the reaction Ir(hfac)(CO)2* → Ir(CF3C(O)CC(CF3)O)(CO)2* + H* on Ir(211) precovered with 5.5 H per nm² (1.82 nm² cell, hfac: hexafluoroacetylacetonate) was studied in harmonic transition-state theory on r2SCAN+rVV10//rev-vdW-DF2 (remark: the same calculation in rev-vdW-DF2 missed its lab check on clean surfaces' barriers; may be too fast, as any rise to the separated fragments isn't counted), where its log10 of the forward rate constant in s⁻¹ (200 °C) equals 0.0, its log10 of the forward rate constant in s⁻¹ (300 °C) equals 2.3, its log10 of the forward rate constant in s⁻¹ (400 °C) equals 3.9 and its log10 of the reaction probability per collision from the gas (300 °C, if the layer doesn't block it) equals 0.0.
the reaction Rh(acac)(cod)* → Rh(cod)* + acac* on Rh(111) precovered with 11.4 Al per nm² (1.57 nm² cell, acac: acetylacetonate, cod: 1,5-cyclooctadiene) was studied in harmonic transition-state theory on rev-vdW-DF2 (remark: this method missed its lab check on clean surfaces' barriers; a bond is so stretched that an adsorbate may be little more than its pieces; the layer has a lower arrangement that the search missed; the search may have missed a lower arrangement of the layer; may be too fast, as any rise to the separated fragments isn't counted), where its log10 of the forward rate constant in s⁻¹ (200 °C) equals 12.1, its log10 of the forward rate constant in s⁻¹ (300 °C) equals 12.2 and its log10 of the forward rate constant in s⁻¹ (400 °C) equals 12.3.
Within harmonic transition-state theory on optB88-vdW//rev-vdW-DF2, the reaction MoH(cyclo[CCHCHCHCH])(CO)3* → MoH(CO)3* + cyclo[CCHCHCHCH]* on Mo(110) (remark: the same calculation in rev-vdW-DF2 missed its lab check on barriers; an adsorbate's ring lies on the surface, and has nearly left its metal; the barrier may be far too high, as the path may not begin at the reactant's lowest pose) is found to have a log10 of the forward rate constant in s⁻¹ (200 °C) of 5.8, a log10 of the forward rate constant in s⁻¹ (300 °C) of 7.1 and a log10 of the forward rate constant in s⁻¹ (400 °C) of 8.0.
Within harmonic transition-state theory on RPBE//rev-vdW-DF2, the reaction Ru(CH3C(O)CHC(CH2)O)(acac)2* → Ru(acac)2* + CH3C(O)CHC(CH2)O* on Ru(10-11) (acac: acetylacetonate) (remark: close to its periodic image, so may depend on the cell's size) is found to have a log10 of the forward rate constant in s⁻¹ (200 °C) of 4.0, a log10 of the forward rate constant in s⁻¹ (300 °C) of 5.7 and a log10 of the forward rate constant in s⁻¹ (400 °C) of 7.0.
Within harmonic transition-state theory on optB88-vdW//rev-vdW-DF2, the reaction cyclo[C(CH3)(Si)CHCHCHCH]* → (MeCp)* + Si* on Sc/Si-terminated ScSi(010) (axes c < a < b) (remark: the same calculation in rev-vdW-DF2 missed its lab check on barriers) is found to have a log10 of the forward rate constant in s⁻¹ (200 °C) of 10.5, a log10 of the forward rate constant in s⁻¹ (300 °C) of 10.8, a log10 of the forward rate constant in s⁻¹ (400 °C) of 11.0 and a log10 of the backward rate constant in s⁻¹ (300 °C, per site at unit coverages) of -3.3.
Within harmonic transition-state theory on RPBE//rev-vdW-DF2, the reaction AlH(CH3)2* → AlH(CH3)* + CH3* on Al-terminated Al3Ti(110) precovered with 8.6 Br per nm² (1.4 nm² cell) (remark: the surface itself rearranges; the layer rearranges into a lower form than its reference; an adsorbed state may be short-lived; the layer has a lower arrangement that the search missed; the barrier may be far too high, as the path may not begin at the reactant's lowest pose; counts from the reactant's rearranged layer; may include a further rebuilding of the surface; only an estimate, as no saddle converged) is found to have a log10 of the forward rate constant in s⁻¹ (200 °C) of -6.9, a log10 of the forward rate constant in s⁻¹ (300 °C) of -3.8 and a log10 of the forward rate constant in s⁻¹ (400 °C) of -1.6.
Within harmonic transition-state theory on RPBE//rev-vdW-DF2, the reaction Al(CH2CHCH2)Cl* → Al(CH2CHCH2)* + Cl* on Al-terminated NiAl(100) is found to have a log10 of the forward rate constant in s⁻¹ (200 °C) of 8.7, a log10 of the forward rate constant in s⁻¹ (300 °C) of 9.4, a log10 of the forward rate constant in s⁻¹ (400 °C) of 9.8 and a log10 of the backward rate constant in s⁻¹ (300 °C, per site at unit coverages) of 9.8.
Within harmonic transition-state theory on r2SCAN+rVV10//rev-vdW-DF2, Si2Cl6* → SiCl2SiCl3* + Cl* over Si-terminated CoSi2(111) in the presence of 1.3 iPr-amd per nm² (1.49 nm² cell, iPr-amd: N,N'-diisopropylacetamidinate) (remark: the same calculation in rev-vdW-DF2 missed its lab check on clean surfaces' barriers; may be too fast, as any rise to the separated fragments isn't counted) is found to have a log10 of the forward rate constant in s⁻¹ (200 °C) of 5.7, a log10 of the forward rate constant in s⁻¹ (300 °C) of 6.9, a log10 of the forward rate constant in s⁻¹ (400 °C) of 7.7 and a log10 of the reaction probability per collision from the gas (300 °C, if the layer doesn't block it) of -5.7.
the surface reaction pentane-2,4-dionate(a) → CH3CCHC(CH3)O(a) + O(a) over Al/Ru-terminated RuAl(110) (acac: acetylacetonate) was studied in harmonic transition-state theory on RPBE//rev-vdW-DF2, where its log10 of the forward rate constant in s⁻¹ (200 °C) equals 7.8, its log10 of the forward rate constant in s⁻¹ (300 °C) equals 8.8, its log10 of the forward rate constant in s⁻¹ (400 °C) equals 9.5 and its log10 of the backward rate constant in s⁻¹ (300 °C, per site at unit coverages) equals 3.8.
Within harmonic transition-state theory on r2SCAN+rVV10//rev-vdW-DF2, the reaction ZrHI3* → ZrI3* + H* on Al-terminated D023-ZrAl3(110) (remark: the same calculation in rev-vdW-DF2 missed its lab check on barriers) is found to have a log10 of the forward rate constant in s⁻¹ (200 °C) of 7.4, a log10 of the forward rate constant in s⁻¹ (300 °C) of 8.5, a log10 of the forward rate constant in s⁻¹ (400 °C) of 9.2 and a log10 of the backward rate constant in s⁻¹ (300 °C, per site at unit coverages) of 12.2.
Within harmonic transition-state theory on rev-vdW-DF2, the reaction cyclo[CCHCHCHCH]* → cyclo[CCCHCHCH]* + H* on Al/Cu-terminated θ-CuAl2(101) (remark: this method missed its lab check on barriers) is found to have a log10 of the forward rate constant in s⁻¹ (200 °C) of 0.0, a log10 of the forward rate constant in s⁻¹ (300 °C) of 2.3, a log10 of the forward rate constant in s⁻¹ (400 °C) of 4.0 and a log10 of the backward rate constant in s⁻¹ (300 °C, per site at unit coverages) of 3.8.
Within harmonic transition-state theory on optB88-vdW//rev-vdW-DF2, the reaction Hf(CH3)2Cp2* → Hf(CH2)(CH3)Cp2* + H* on Hf/N-terminated HfN(100) (remark: the same calculation in rev-vdW-DF2 missed its lab check on barriers; an adsorbed state has a lower form, perhaps behind a barrier; the barrier may be too low, as DFT didn't follow the whole path) is found to have a log10 of the forward rate constant in s⁻¹ (200 °C) of 0.9, a log10 of the forward rate constant in s⁻¹ (300 °C) of 2.8 and a log10 of the forward rate constant in s⁻¹ (400 °C) of 4.2.
Within harmonic transition-state theory on r2SCAN+rVV10//rev-vdW-DF2, the elementary step AlH(CH3)2I(ads) + Cu(ads) → AlH(CH3)I(ads) + Cu(CH3)(ads) on η2-CuAl(001) (Al/Cu termination, axes b < c < a) (remark: the same calculation in rev-vdW-DF2 missed its lab check on barriers) is found to have a log10 of the forward rate constant in s⁻¹ (200 °C, per site at unit coverages) of 8.4, a log10 of the forward rate constant in s⁻¹ (300 °C, per site at unit coverages) of 9.0, a log10 of the forward rate constant in s⁻¹ (400 °C, per site at unit coverages) of 9.5 and a log10 of the backward rate constant in s⁻¹ (300 °C, per site at unit coverages) of 3.0.
Within harmonic transition-state theory on RPBE//rev-vdW-DF2, the reaction ZrBr2* → ZrBr* + Br* on Si-terminated ZrSi2(021) (axes c < a < b) is found to have a log10 of the forward rate constant in s⁻¹ (200 °C) of 4.5, a log10 of the forward rate constant in s⁻¹ (300 °C) of 5.9, a log10 of the forward rate constant in s⁻¹ (400 °C) of 6.9 and a log10 of the backward rate constant in s⁻¹ (300 °C, per site at unit coverages) of 5.9.
Within harmonic transition-state theory on rev-vdW-DF2, hydrogen transfer to the surface (SiH4* → SiH3* + H*) on Si-terminated TaSi2(10-12) with an initial Si adatom density of 11.8 nm⁻² (surface cell area 1.53 nm²) (remark: this method missed its lab check on clean surfaces' barriers) is found to have a log10 of the forward rate constant in s⁻¹ (200 °C) of 6.7, a log10 of the forward rate constant in s⁻¹ (300 °C) of 7.5, a log10 of the forward rate constant in s⁻¹ (400 °C) of 8.1, a log10 of the backward rate constant in s⁻¹ (300 °C, per site at unit coverages) of -1.3 and a log10 of the reaction probability per collision from the gas (300 °C) of -4.0.
the conversion of adsorbed MoF5 and adsorbed SiI3 into adsorbed MoF4 and adsorbed SiFI3 on Si-terminated Mo5Si3(110) was studied in harmonic transition-state theory on optB88-vdW//rev-vdW-DF2 (remark: the same calculation in rev-vdW-DF2 missed its lab check on barriers), where its log10 of the forward rate constant in s⁻¹ (200 °C, per site at unit coverages) equals 3.9, its log10 of the forward rate constant in s⁻¹ (300 °C, per site at unit coverages) equals 5.6 and its log10 of the forward rate constant in s⁻¹ (400 °C, per site at unit coverages) equals 6.8.